{"compound": "Zr3Cr2N5", "space_group": "C2/m", "system": "(100) surface, 13.1 Å film", "method": "PBEsol", "calculated band gap [eV]": 0.00}
{"compound": "K2MnCl6", "space_group": "Fm-3m", "method": "HSE06", "net magnetic moment [μB/atom]": 0.33}
{"compound": "ZrAl2Si", "space_group": "I4/mmm", "system": "(100) surface, 7.7 Å film", "method": "HSE06", "density of states within about 0.2 eV of the Fermi level [states/eV per atom]": 0.276}
{"compound": "Na2Nb2Se3S", "space_group": "P3m1, no. 156", "system": "neutral Se vacancy (V(Se)) (site 3 of 3), supercell size: 32 atoms, reference: pure elements", "method": "r²SCAN+rVV10", "formation energy [eV]": 4.08}
{"compound": "Ga2PSb", "space_group": "Pmn21", "method": "PET-OMAD-S (machine-learned potential)", "elastic Debye temperature [K]": 296.4}
{"compound": "MgCd4Zn3S8", "space_group": "P3m1", "system": "As substituting for S (site 5 of 8), 1 in 24", "method": "ωB97X", "remark": "doubtful: differences from other cells or methods may come from unequal k-meshes, smearings or other settings", "calculated widest gap near the Fermi level [eV]": 1.816}
{"compound": "Ti3In", "space_group": "Pm-3m, no. 221", "system": "Au substituting for In (Au(In)), 1 in every 8 substituted", "method": "HSE12s", "density of states within about 0.4 eV of the Fermi level [states/eV per atom]": 0.900}
{"compound": "Ca2Pt3Sn", "space_group": "R-3m, no. 166", "system": "Fe substituting for Pt (Fe(Pt)), 1 in every 12 substituted", "method": "PBEsol", "density of states within about 0.4 eV of the Fermi level [states/eV per atom]": 0.521, "spin polarisation near the Fermi level [%]": -14.32, "net spin moment of the cell [μB]": 2.362, "largest spin moment on one atom [μB]": 2.521}
{"compound": "Mg3CdZn4O8", "space_group": "C2, no. 5", "system": "Al substituting for Zn (Al(Zn)) (site 2 of 3), doped with 12.5% aluminum", "method": "r2SCAN", "lattice constant a [Å]": 7.773, "lattice constant b [Å]": 8.000, "lattice constant c [Å]": 6.591, "mean distance from the doped site to its 4 nearest neighbours [Å]": 1.794, "change in volume per atom [%]": -0.156}
{"compound": "NiZnGa", "space_group": "P42/mmc, no. 131", "method": "MS-PBEl", "density of states within about 0.4 eV of the Fermi level [states/eV per atom]": 0.368}
{"compound": "Cd5S3Te2", "space_group": "Cm", "system": "Sb substituting for Te, 1 in 6", "method": "PBEsol", "substitution energy [eV]": 1.47}
{"compound": "Pd3C", "space_group": "R-3c", "method": "HSE06", "formation energy [eV/atom]": 0.07}
{"compound": "monoclinic magnesium tungstate", "system": "Ti substituting for W (Ti(W)), 1 in every 8 substituted", "method": "r²SCAN+D3(BJ)", "net spin moment of the cell [μB]": 2, "largest spin moment on one atom [μB]": 0.788}
{"compound": "Ti5Ru6Al", "space_group": "Immm, no. 71", "method": "r²SCAN+SOC", "density of states within about 0.4 eV of the Fermi level [states/eV per atom]": 0.311}
{"compound": "InAl2PSb2", "space_group": "Cm, no. 8", "method": "AM05", "density of states within about 0.4 eV of the Fermi level [states/eV per atom]": 0.055}
{"compound": "In3Ga5As8", "space_group": "P1, no. 1", "system": "neutral As vacancy (V(As)) (site 8 of 8), supercell size: 32 atoms, reference: pure elements", "method": "SG4", "remark": "doubtful: it includes the strain energy of another functional's geometry", "formation energy [eV]": 2.52}